PET-OMat-S (machine-learned potential) gives a neutral Be monovacancy (V$_{\mathrm{Be}}$) (site 1 of 2) in Mg$_{2}$BeCdS$_{4}$ (R3m, No. 160) (64-atom simulation cell, with respect to the elemental phases) an energy of formation of 3.38 eV. DFT-PBEsol gives a neutral N monovacancy (V$_{\mathrm{N}}$) (next to 3 Al) in In$_{3}$Al$_{3}$N$_{4}$As$_{2}$ (Cm, No. 8) (36-atom simulation cell, with respect to the elemental phases) an energy of formation of 0.40 eV. PET-OMat-S (machine-learned potential) predicts that a neutral Sn-on-Ge antisite defect (Sn$_{\mathrm{Ge}}$) in Sn$_{3}$GeSi$_{2}$ (I$\bar{4}$m2, No. 119) (30-atom simulation cell, with respect to the elemental phases) has an energy of formation of 0.16 eV. DFT-HSE06 predicts that a neutral In monovacancy (V$_{\mathrm{In}}$) in Ti$_{6}$PdIn (Pm$\bar{3}$, No. 200) (32-atom simulation cell, with respect to the elemental phases) (remark: doubtful: it includes the strain energy of another functional's geometry) has an energy of formation of 3.43 eV. DFT-r2SCAN gives a neutral Al monovacancy (V$_{\mathrm{Al}}$) (site 2 of 2) in Ga$_{3}$Al$_{4}$N$_{7}$ (C2/m, No. 12) (42-atom simulation cell, with respect to the elemental phases) an energy of formation of 7.67 eV. DFT-HSE06 gives a neutral O vacancy (next to 2 Cr and 4 Mg) in Mg6VCrO8 (P4/mmm) (32-atom cell, from the pure elements) (remark: doubtful: it includes the strain energy of another functional's geometry) an energy of formation of 5.56 eV. DFT-r2SCAN gives a neutral Y monovacancy (V$_{\mathrm{Y}}$) (next to 3 Sn, 3 Te and 2 Y) in Y$_{10}$Sn$_{3}$Te$_{3}$ (P$\bar{6}$2m, No. 189) (32-atom simulation cell, with respect to the elemental phases) an energy of formation of 0.81 eV. SevenNet-0 (machine-learned potential) gives a neutral Sr vacancy (site 2 of 2) in Sr3Cu4As4 (P-3m1) (33-atom cell, from the pure elements) an energy of formation of 3.44 eV. r²SCAN+D3(BJ)-ATM+SOC gives a neutral S monovacancy (V$_{\mathrm{S}}$) (site 6 of 6) in Cd$_{7}$ZnS$_{6}$Se$_{2}$ (P3m1, No. 156) (48-atom simulation cell, with respect to the elemental phases) an energy of formation of 3.14 eV. r²SCAN+D3(BJ) predicts that a neutral O monovacancy (V$_{\mathrm{O}}$) in SrRuTeO$_{6}$ (P312, No. 149) (27-atom simulation cell, with respect to the elemental phases) (remark: doubtful: it includes the strain energy of another functional's geometry) has an energy of formation of 3.10 eV. SCAN+rVV10 predicts that a neutral As-on-Pd antisite (12-fold site) in PtPd5As (P4/mmm) (28-atom cell, from the pure elements) (remark: doubtful: it includes the strain energy of another functional's geometry) has an energy of formation of -0.10 eV. PET-MAD-S 1.6 (machine-learned potential) gives a neutral Zn monovacancy (V$_{\mathrm{Zn}}$) in Pt$_{6}$ZnSb (Fm$\bar{3}$m, No. 225) (32-atom simulation cell, with respect to the elemental phases) an energy of formation of 2.13 eV. DFT-HSE06 predicts that neutral Ar at an interstitial site (Ar$_{\mathrm{i}}$) in MgH$_{4}$O$_{2}$Br$_{2}$ (C2/m, No. 12) (27-atom simulation cell, with respect to the elemental phases) (remark: doubtful: it includes the strain energy of another functional's geometry) has an energy of formation of 0.99 eV. MACE-MPA-0 (machine-learned potential) predicts that a neutral Pt monovacancy (V$_{\mathrm{Pt}}$) (next to 4 Ni and 8 Pt) in CrPt$_{6}$Ni (P4/mmm, No. 123) (32-atom simulation cell, with respect to the elemental phases) has an energy of formation of 1.57 eV. DFT (LDA) predicts that a neutral As vacancy (site 8 of 8) in In5Al3As8 (Pm) (32-atom cell, from the pure elements) (remark: doubtful: it includes the strain energy of another functional's geometry) has an energy of formation of 3.01 eV. optB88-vdW gives a neutral Sr monovacancy (V$_{\mathrm{Sr}}$) in SrCo$_{2}$N$_{2}$ (I4/mcm, No. 140) (30-atom simulation cell, with respect to the elemental phases) (remark: doubtful: it includes the strain energy of another functional's geometry) an energy of formation of 4.10 eV. DFT (LDA) gives the neutral Sn self-interstitial (Sn$_{\mathrm{i}}$) in PbTi$_{2}$SnO$_{6}$ (Amm2, No. 38) (30-atom simulation cell, with respect to the elemental phases) (remark: doubtful: it includes the strain energy of another functional's geometry) an energy of formation of 4.74 eV. DFT-r2SCAN gives a neutral Sn monovacancy (V$_{\mathrm{Sn}}$) in La$_{2}$Y$_{2}$Sn$_{2}$O (I4/mmm, No. 139) (35-atom simulation cell, with respect to the elemental phases) an energy of formation of 3.70 eV. optB86b-vdW predicts that a neutral Ga vacancy in V3GaC2 (P63/mmc) (48-atom cell, from the pure elements) (remark: doubtful: it includes the strain energy of another functional's geometry) has an energy of formation of 2.45 eV. DFT (LDA) predicts that a neutral In vacancy (site 1 of 8) in In8N3Sb5 (Cm) (48-atom cell, from the pure elements) (remark: doubtful: it includes the strain energy of another functional's geometry) has an energy of formation of 0.98 eV. DFT-HSE06 predicts that the neutral Pt self-interstitial (Pt$_{\mathrm{i}}$) in Sr$_{2}$Ir$_{3}$PtGa$_{4}$ (P$\bar{4}$m2, No. 115) (30-atom simulation cell, with respect to the elemental phases) (remark: doubtful: it includes the strain energy of another functional's geometry) has an energy of formation of 1.29 eV. SCAN gives a neutral Al monovacancy (V$_{\mathrm{Al}}$) (next to 4 P) in GaAl$_{5}$P$_{3}$Sb$_{3}$ (Pmm2, No. 25) (24-atom simulation cell, with respect to the elemental phases) (remark: doubtful: it includes the strain energy of another functional's geometry) an energy of formation of 4.55 eV. DFT-r2SCAN predicts that a neutral Zn-on-Sc antisite defect (Zn$_{\mathrm{Sc}}$) in ScPt$_{2}$Zn (I4/mmm, No. 139) (32-atom simulation cell, with respect to the elemental phases) has an energy of formation of 1.84 eV. mBEEF predicts that a neutral Pb-on-Sn antisite defect (Pb$_{\mathrm{Sn}}$) in CaPbSn$_{2}$O$_{6}$ (Amm2, No. 38) (30-atom simulation cell, with respect to the elemental phases) (remark: doubtful: it includes the strain energy of another functional's geometry) has an energy of formation of 2.66 eV. DFT-r2SCAN gives a neutral Nb-on-Ti antisite (site 2 of 2) in NbWTi2O8 (Cmm2) (24-atom cell, from the pure elements) an energy of formation of 1.42 eV. MACE-MPA-0 (machine-learned potential) predicts that a neutral Ta monovacancy (V$_{\mathrm{Ta}}$) in TaPt$_{2}$S$_{3}$Se$_{3}$ (P3m1, No. 156) (36-atom simulation cell, with respect to the elemental phases) (remark: doubtful: it includes the strain energy of another functional's geometry) has an energy of formation of 2.63 eV. MACE-MPA-0 (machine-learned potential) predicts that a neutral Al-on-Cu antisite defect (Al$_{\mathrm{Cu}}$) in IrCuAl$_{2}$ (Cmme, No. 67) (32-atom simulation cell, with respect to the elemental phases) has an energy of formation of 0.28 eV. DFT-HSE06 gives a neutral B-on-Ga antisite defect (B$_{\mathrm{Ga}}$) in GaBNP (P3m1, No. 156) (36-atom simulation cell, with respect to the elemental phases) (remark: doubtful: it includes the strain energy of another functional's geometry) an energy of formation of 1.12 eV. DFT-PBEsol gives a neutral Cr-on-Ti antisite defect (Cr$_{\mathrm{Ti}}$) (site 1 of 2) in Ti$_{3}$CrN$_{4}$ (Pmmm, No. 47) (32-atom simulation cell, with respect to the elemental phases) an energy of formation of 2.78 eV. DFT-PBEsol predicts that a neutral O monovacancy (V$_{\mathrm{O}}$) (site 1 of 5) in Lu$_{2}$Si$_{2}$O$_{7}$ (P2$_{1}$/m, No. 11) (44-atom simulation cell, with respect to the elemental phases) has an energy of formation of 5.69 eV. DFT-PBEsol gives a neutral Ca monovacancy (V$_{\mathrm{Ca}}$) in SrCaIr$_{2}$Si$_{2}$ (P4mm, No. 99) (24-atom simulation cell, with respect to the elemental phases) an energy of formation of 2.25 eV. DFT-PBEsol gives a neutral In-on-Y antisite defect (In$_{\mathrm{Y}}$) in YScInN$_{3}$ (P2/m, No. 10) (24-atom simulation cell, with respect to the elemental phases) an energy of formation of 3.98 eV.